magnesium germanium nitride [#166], $\mathrm{Ag_{Mg}}$ center, sublattice concentration 1/7 | DFT (r2SCAN) | lattice constant a 2.974 Å | lattice constant c 15.13 Å | mean distance from the doped site to its 6 nearest neighbours 2.283 Å | change in volume per atom 2.730 %
(11$\bar{2}$0) BeZn$_{3}$S$_{3}$Se surface [#156], 7.5-Å-thick slab | HSE03 | electron affinity 2.8 eV
BiSb$_{5}$Te$_{9}$ [#8], two-dimensional crystal, 1-layer-thick film | PBE+D4 | ionization energy 5.0 eV
KSb$_{2}$ (potassium antimonide) [#12], (010) surface, 8.4-Å-thick slab | rSCAN | calculated band gap 0.4 eV
zircon-type YAsO4 [I41/amd], neutral Y interstitial, 36-atom cell | DFT (PBEsol) | calculated widest gap near the Fermi level 0.951 eV | calculated gap between filled and empty levels 0.065 eV
GaAl$_{2}$N$_{3}$ (gallium aluminum nitride) [#36], (100) surface, 4.7-Å-thick slab | DFT (PBEsol) | mean distance to the nearest neighbour 1.833 Å | distance between the film's outermost nuclei 3.218 Å | shortest distance between two atoms 1.796 Å
SiGe [#156], neutral $\mathrm{Cu_{i}}$ center, 32-atom host supercell | DFT (PBE) | largest shift of a host atom 0.091 Å
Hg$_{2}$MnReO$_{6}$ (mercury manganese rhenium oxide) [#225] | SevenNet-0 (machine-learned potential) (remark: not the ground state) | shear modulus (Hill average) 7.62 GPa | Young's modulus (Hill average) 22.35 GPa | highest zone-centre vibration of the computed cell 780.1 cm⁻¹ | Poisson's ratio (Hill average) 0.466